crystal	case	theory	remark	result
SiBr adsorbed on Sc/Si-terminated ScSi(010) (axes c < a < b)	-	rev-vdW-DF2	an adsorbate has partly split; some starts fell apart, so it may be short-lived	Bader charge on the adsorbate (net) -1.18 e; adsorbate-induced work function change, one adsorbate per 1.16 nm² 0.76 eV; largest harmonic frequency of the adsorbed species 297 1/cm
GaN(0001) with three Cl for every four top Ga atoms and adsorbed BCl3	coverage 0.95 × 10¹⁴ cm⁻², molecular state	r2SCAN+rVV10	distant slab atoms move, so it may depend on the cell's size; the slab has an unscreened polarization field	Bader charge on the adsorbate (net, positive for electron loss) 0.00 e; adsorption-induced vacuum level shift 0.00 eV
Ru(chd) adsorbed on Al/Ru-terminated RuAl(110)	chd: 1,3-cyclohexadiene	rev-vdW-DF2	-	Bader charge on the adsorbate (net) -0.38 e; adsorbate-induced work function change, one adsorbate per 1.01 nm² -0.69 eV; largest harmonic frequency of the adsorbed species 3094 1/cm
SiF4 adsorbed on a bare In0.5Ga0.5As(110) slab	coverage 0.69 × 10¹⁴ cm⁻², molecular state	r2SCAN+rVV10	the alloy is an ordered stand-in	Bader charge on the adsorbate (net, positive for electron loss) -0.07 e; adsorption-induced vacuum level shift -0.06 eV
SiH2I2 adsorbed on Si-terminated tetragonal MoSi2(112) precovered with 3.6 (Cp) per nm²	slab area 1.65 × 10⁻¹⁴ cm² per cell	rev-vdW-DF2	the search may have missed a lower arrangement of the layer	Bader charge on the adsorbate (net) 0.02 e; change in work function due to adsorption 0.00 eV; largest harmonic frequency of the adsorbed species 2197 1/cm
MoCl5 adsorbed on bare β-Si3N4(0001)	coverage 0.67 per nm², intact	r2SCAN+rVV10	partly dissociated, with a bond stretched by over 18%; the gap nearly closes, so it's sensitive to the cell and method; the surface is metastable, as it has a lower form; at best metastable, as a reacted form is lower in r2SCAN+rVV10	Bader charge on the adsorbate (net, positive for electron loss) -0.62 e; adsorption-induced vacuum level shift -0.11 eV; magnitude of the net Hirshfeld spin moment on the adsorbate 2.05 Bohr magnetons
Al(CH3)3 adsorbed on the Br-precovered (7.7 nm⁻²), Al/Sc-terminated Al3Sc(111) surface	slab area 1.16 × 10⁻¹⁴ cm² per cell	rev-vdW-DF2	-	Bader charge on the adsorbate (net) -0.01 e; change in work function due to adsorption 0.20 eV; largest harmonic frequency of the adsorbed species 3001 1/cm
CH adsorbed on Al/Rh-terminated RhAl(110) precovered with 5.9 Al(CH3) per nm²	1.01 nm² cell	rev-vdW-DF2	an adsorbed state may be short-lived	Bader charge on the adsorbate (net) -1.06 e; change in work function due to adsorption -0.03 eV; largest harmonic frequency of the adsorbed species 3021 1/cm
SiH3(NMe2) adsorbed on Ge(111), with one H on each top Ge atom	coverage 0.80 × 10¹⁴ cm⁻², molecular state	r2SCAN+rVV10	-	Bader charge on the adsorbate (net, positive for electron loss) 0.01 e; adsorption-induced vacuum level shift -0.13 eV
Co(CH3N(CH3)CH2CHN(CH3)CH3)* on Co/Si-terminated CoSi2(110)	-	rev-vdW-DF2	-	Bader charge on the adsorbate (net) -0.47 e; adsorbate-induced work function change, one adsorbate per 1.21 nm² -1.48 eV; largest harmonic frequency of the adsorbed species 3036 1/cm
CH3OH on Ru(10-15) in the presence of preadsorbed acac (1.8 ligands/nm²)	1.69 nm² cell, acac: acetylacetonate	rev-vdW-DF2	-	Bader charge on the adsorbate (net) 0.07 e; change in work function due to adsorption 0.04 eV; largest harmonic frequency of the adsorbed species 3271 1/cm
AlH3(N(CH3)3) adsorbed on Al-terminated Al3Ta(110) precovered with 15.1 F per nm²	1.4 nm² cell	rev-vdW-DF2	the surface itself rearranges; the layer rearranges into a lower form than its reference; an adsorbed state may be short-lived; the layer has a lower arrangement that the search missed; the search may have missed a lower arrangement of the layer; may include a further rebuilding of the surface	Bader charge on the adsorbate (net) 0.18 e; change in work function due to adsorption -1.48 eV; largest harmonic frequency of the adsorbed species 3120 1/cm
MoO2Cl2 adsorbed on Si-terminated Mo3Si(110) precovered with 16.3 O per nm²	1.35 nm² cell	rev-vdW-DF2	the surface itself rearranges; the layer rearranges into a higher form than its reference, and a lower one may exist; an adsorbed state may be short-lived; it may split as it lands; the layer has a lower arrangement that the search missed; the search may have missed a lower arrangement of the layer; may include a further rebuilding of the surface	Bader charge on the adsorbate (net) -1.26 e; change in work function due to adsorption -0.48 eV; largest harmonic frequency of the adsorbed species 796 1/cm
CH2CCH adsorbed on the O-precovered (13.0 nm⁻²), Ni/Si-terminated NiSi(111) surface	slab area 1.16 × 10⁻¹⁴ cm² per cell	rev-vdW-DF2	the surface itself rearranges; the layer rearranges into a lower form than its reference; an adsorbed state may be short-lived; the layer has a lower arrangement that the search missed; may include a further rebuilding of the surface	Bader charge on the adsorbate (net) -1.96 e; change in work function due to adsorption -0.24 eV; largest harmonic frequency of the adsorbed species 2976 1/cm
MgCp2 adsorbed on bare TiN(111), ending in Ti	coverage 1.08 per nm², intact	r2SCAN+rVV10	partly dissociated, with a bond stretched by over 18%; may include a change of the slab's magnetic state; the slab's magnetism is unchecked; the slab's magnetism is probably much exaggerated; at best metastable, as a reacted form is lower in r2SCAN+rVV10	Bader charge on the adsorbate (net, positive for electron loss) -2.79 e; adsorbate-induced work function change -1.44 eV; magnitude of the net Hirshfeld spin moment on the adsorbate 0.01 Bohr magnetons
HfCp(NMe2)3 adsorbed on bare GaAs(110)	coverage 0.74 per nm², intact	r2SCAN+rVV10	-	Bader charge on the adsorbate (net, positive for electron loss) 0.10 e; adsorption-induced vacuum level shift -1.17 eV